Calculated properties

Formula & Space group & System & Method & Result \\
\hline
RhNiF6 & R-3, No. 148 & +2.4% biaxial strain in the (0001) plane & sX-LDA & magnetic moment 0.38 μ_B/atom \\
AgAu2Cu5 & Cmmm & - & HSE06 & ΔH_f -0.04 eV/atom \\
Al2Ag2STeSe2 & C2, No. 5 & +1% biaxial strain in the (001) plane, other dimensions held & B1WC & calculated lowest direct bandgap 2.149 eV \\
Hg2Mg2Se3Te & R3m, No. 160 & - & r2SCAN & length of lattice vector a 4.388 Å; c 42.54 Å; theoretical density 5.719 g/cm³; mean distance to the closest neighbouring atom 2.628 Å; minimum first-shell distance around Se 2.572 Å; maximum first-shell Se–neighbour separation r_max 2.691 Å \\
Nb5Fe & P4/mmm & -0.8% biaxial strain in the (001) plane & PBEsol & density of states within about 0.2 eV of the Fermi energy 0.941 states/eV per atom; degree of spin polarisation around E_F 6.22 %; maximum spin magnetic moment on a single atom 0.936 Bohr magnetons; strain energy per atom 1.771 meV per atom; mean biaxial stress (tension positive) -2.357 GPa \\
SnSi5C6 & P3m1, No. 156 & - & LDA & electron effective mass 0.45 m_0 \\
ZnCdGeSe4 & I-4 & - & HSE06 & calculated lowest direct bandgap 2.515 eV \\
MoCu & P63/mmc & - & TM & ΔH_f 1.08 eV/atom \\